Calculated properties

Within DFT (r2SCAN), CuNi7S16 (R-3) is found to have a rigidity modulus of 66 GPa and a tensile modulus of 160 GPa.
Within DFT (r2SCAN), rhombohedral Ga4C3 (R-3m) is found to have a magnetization M of 0.00 μB per atom.